First-principles data

At the spin-polarised G0W0@HSE06 level, Sr2La2Cr3MoO12 (space group C2/m) (start: HSE06) shows a margin from the conduction edge up to the lowest empty d level by G0W0 from HSE06 of 0.00 eV.